{"formula": "C₂SiTi", "sg": "P-4m2", "xc": "LDA", "remark": "doubtful: the gap is so narrow that the bands may be inverted", "harmonic average of the effective mass of holes over crystal directions [m0]": 1.179}
{"formula": "Ta5W4", "sg": "P-3m1", "xc": "GGA-PBEsol", "DOS near E_F (about ±0.2 eV) [states/eV per atom]": 0.790, "Hill shear modulus [GPa]": 77.49, "E_Hill [GPa]": 210.9, "elastic constant C11 [GPa]": 354.4, "elastic constant C12 [GPa]": 205.5, "elastic constant C13 [GPa]": 194.4}
{"formula": "As₄MgSn₂Zn", "sg": "I-4", "case": "+2% biaxial strain in the (100) plane, other dimensions held", "xc": "r²SCAN", "minimum optical phonon frequency ω_min at the Γ point (imaginary modes negative) [cm^-1]": 68.75}
{"formula": "SrYAl4", "sg": "F-43m", "xc": "LDA", "bulk modulus [GPa]": 71}
{"formula": "LaN₃W", "sg": "P2₁/m", "xc": "GGA-PBEsol", "volume [Å³ per atom]": 16}
{"formula": "SrMg2NSb", "sg": "P4/mmm", "xc": "N12", "remark": "doubtful: the cell and its end members may not have kept one structure", "ΔE_mix vs. Pm-3m Sr₃NSb and Pm-3m Mg₃NSb [meV atom⁻¹]": 101.8}
{"formula": "zinc-blende GeSi", "case": "+3.6% shear strain between [001] and [110]", "xc": "HSE", "theoretical energy gap [eV]": 1.0, "expt.": "Si0.5Ge0.5 (alloy, amorphous): optical gap = 1.43 eV (film, hydrogenated a-Si,Ge:H, about 50 at.% Ge, magnetron sputtered, Tauc plot)"}
{"formula": "Te₄TiZr", "sg": "P2/m", "xc": "rVV10", "volume [Å³ per atom]": 30}